1. ordered Hf$_{0.5}$Zr$_{0.5}$O$_{2}$ [No. 7], strontium-on-hafnium substitution complexed with a tantalum-on-hafnium substitution, polar orthorhombic phase, Hf and Zr in alternate (001) planes, charge 0, spin 1/2, about C1 symmetry, nucleus: Zr with 7 O at 2.03 to 2.29 Å, 4.01 Å from the atom with the most spin: r2SCAN on HSE06 geometries (remark: this charge is never the stable one) ⁹¹Zr nuclear quadrupole coupling constant (NQCC) 22.6 MHz, net spin within the atom's Voronoi cell 0.008 electrons
2. monoclinic ZrO2 [P21/c], Si on Zr's site next to a vacancy of O, charge +1, spin 1/2, on the O site with 3 Zr at a mean 2.09 Å, about C1 symmetry, nucleus: Zr with 6 O at 2.03 to 2.29 Å, with the most spin: PBEsol on HSE06 geometries (remark: not checked against measurements; this charge is never the stable one) ⁹¹Zr nuclear quadrupole coupling constant (NQCC) -47.9 MHz